Computed values

With DD-r²SCANH, we obtain for a neutral Sn-site vacancy (site 1 of 3) in CdSnO$_{2}$ (P1, #1) (24-atom cell) a calculated energy gap between occupied and unoccupied states of 0.000 eV. Calculations on a neutral Ni-site vacancy in Rb$_{2}$Co$_{2}$NiS$_{4}$ (Fmmm, #69) (36-atom cell) with vdW-DF2 yield a calculated energy gap between occupied and unoccupied states of 0.000 eV. With r²SCAN, we obtain for a neutral Li interstitial in MgBiO$_{3}$ (R$\bar{3}$, #148) (70-atom cell) a calculated energy gap between occupied and unoccupied states of 0.000 eV. Calculations on Cs$_{3}$ReO$_{4}$ (Imm2, #44) with HSEsol yield a calculated energy gap between occupied and unoccupied states of 2.978 eV. With HSE06, we obtain for Sr2CuP2O8 (C2/m) (remark: not the ground state) a calculated energy gap between occupied and unoccupied states of 3.672 eV and a highest spin moment of any atom of 0.770 Bohr magnetons. Calculations on a Rh-for-Sb substitution (site 1 of 2) in GST124 (R3m, #160) (1 in 8) with LDA yield a calculated energy gap between occupied and unoccupied states of 0.055 eV. Calculations on HfZrTiPdNi$_{3}$As$_{4}$ (P1, #1) with TM yield a calculated energy gap between occupied and unoccupied states of 0.000 eV. With LDA, we obtain for Ga4P3Sb (Amm2) a calculated energy gap between occupied and unoccupied states of 0.024 eV. Calculations on a neutral Ge-site vacancy in WGeAs (C2/m, #12) (36-atom cell) with PBEsol yield a calculated energy gap between occupied and unoccupied states of 0.000 eV. With rev-vdW-DF2, we obtain for Zn substituting for Cd in MgCdHg2Se4 (I-42m) (1 in 4) a calculated energy gap between occupied and unoccupied states of 0.131 eV. Calculations on a neutral N vacancy in Ga2Al2NP3 (R3m) (32-atom cell) with HSE06 yield a calculated energy gap between occupied and unoccupied states of 0.000 eV. Calculations on a B-for-In substitution in indium arsenide (1 in 16) with PBEsol yield a calculated energy gap between occupied and unoccupied states of 0.000 eV. Calculations on an As-for-Te substitution (6-fold site) in Y$_{3}$In$_{3}$ZrTe$_{8}$ (R$\bar{3}$m, #166) (12.5% As) with HSE06 yield a calculated energy gap between occupied and unoccupied states of 0.000 eV. With M06-2X, we obtain for Ta substituting for Sn in chalcopyrite ZnSnP2 (I-42d) (1 in 8) a calculated energy gap between occupied and unoccupied states of 3.067 eV, a net magnetic moment of the simulation cell (spin only) of 1 Bohr magnetons and a highest spin moment of any atom of 0.692 Bohr magnetons. Calculations on In$_{7}$FeSe$_{8}$ (Cm, #8) (far pair) with rVV10 (remark: doubtful: the moment doesn't fit the electron count, so bands are partly filled on this k-mesh) yield a calculated energy gap between occupied and unoccupied states of 0.000 eV. Calculations on a Cl-for-O substitution in CdCoC$_{2}$O$_{6}$ (R$\bar{3}$, #148) (1 in 24) with HSE06 yield a calculated energy gap between occupied and unoccupied states of 1.708 eV, a net magnetic moment of the simulation cell (spin only) of 11 Bohr magnetons and a highest spin moment of any atom of 2.741 Bohr magnetons. Calculations on a Bi-for-Ca substitution in orthorhombic calcium titanate (Pnma, #62) (25% Bi) with PBEsol yield a calculated energy gap between occupied and unoccupied states of 0.000 eV. With HSE06, we obtain for InGaAsSb (Pmn21) (remark: doubtful: the run may have ended in a false, metastable or unconverged electronic or spin state) a calculated energy gap between occupied and unoccupied states of 0.000 eV. With WC, we obtain for a W-for-Cu substitution in α-copper indium diselenide (10% W) a calculated energy gap between occupied and unoccupied states of 0.000 eV. Calculations on a Ga-for-Mg substitution in wurtz-stannite MgCu$_{2}$SiS$_{4}$ (1 in 4) with DD-r²SCANH yield a calculated energy gap between occupied and unoccupied states of 1.148 eV, a net magnetic moment of the simulation cell (spin only) of 1 Bohr magnetons and a highest spin moment of any atom of 0.266 Bohr magnetons. Calculations on a neutral Mn vacancy (site 1 of 2) in SrMnBi2 (C2) (32-atom cell) with HSE06 (remark: doubtful) yield a calculated energy gap between occupied and unoccupied states of 0.059 eV and a net magnetic moment of the simulation cell (spin only) of 3 Bohr magnetons. Calculations on TaNbAsP (Cc) with HSE06 yield a calculated energy gap between occupied and unoccupied states of 0.000 eV. With rev-vdW-DF2, we obtain for a neutral Sn-on-Ge antisite defect (site 3 of 4) in SnGeTe$_{2}$ (Cm, #8) (48-atom cell) a calculated energy gap between occupied and unoccupied states of 0.185 eV. With HSE06, we obtain for Cs substituting for Rb in RbMo3S3 (P63/m) (1 in 4) (remark: doubtful: the cell isn't fully relaxed) a calculated energy gap between occupied and unoccupied states of 0.134 eV.